Formula; Symmetry; Case; Functional; Remark; Result; experiment
spinel MgRh2O4; Fd-3m; Cu substituting for Mg, 1 in 8; B3LYP; -; "theoretical widest gap in the density of states around EF 1.821 eV; maximum spin magnetic moment on a single atom 0.503 Bohr magnetons"; -
TaMoSSe3; No. 156; neutral antisite Se on the S sublattice, vs. pure elements, 24 atoms/cell; PET-OMAD-S (machine-learned potential); doubtful: it includes the strain energy of another functional's geometry; ΔEf 0.53 eV; -
barium hydride chloride; -; thin (100)-oriented layer, ≈9-Å-thick layer; PBE+D3; -; ionization energy 4.86 eV; -
Fe2TeSO8F2; C2; neutral O vacancy (site 3 of 4), 28-atom cell, from the pure elements; DFT-PBEsol; -; ΔEf 2.47 eV; -
TaVRu2; P4/mmm; -; DFT-PBEsol; -; formation energy per atom -0.26 eV/atom; -
NiSi; Pmmn; (010) surface, 6.5 Å film; DFT (LDA); -; near-Fermi-level density of states (DOS, window half-width ≈ 0.2 eV) 0.347 states/eV per atom; -
vacancy-ordered double perovskite cesium hexachloroplumbate(IV); -; (111) face, 12.5 Å thin film; DFT-PBEsol; doubtful: it includes the strain energy of another functional's geometry; E_surf 0.06 J m⁻²; -
SrSnP(001) surface; No. 129; 8.9 Å thin film; DFT-r2SCAN; -; E_surf 0.83 J m⁻²; -
KNaSb2O6; R3; -; DFT-PBEsol; doubtful; mh* (harmonic average over directions) 4.279 mₑ; -
PtNi3Si4; No. 146; -; DFT-PBEsol; -; near-Fermi-level density of states (DOS, window half-width ≈ 0.4 eV) 0.401 states/eV per atom; -
cubic K2PtBr6; Fm-3m; -; PW91; doubtful: it includes the strain energy of another functional's geometry; formation energy per atom -1.11 eV/atom; formation enthalpy = -1040 kJ/mol (single crystal, 298 K)
ordered Mg0.25Zn0.75O(010) surface; No. 38; 7.8 Å thin film; DFT-PBEsol; -; ionization energy 5.94 eV; -